Calculated properties

At the hybrid DFT (HSE06) level, Hf₂NZr in P6₃/mmc shows a computed E_gap of 0.0 eV. According to DD-RSH-CAM with spin-orbit coupling, Ba₂F₄O₃W in Cc has a computed E_gap of 7.3 eV.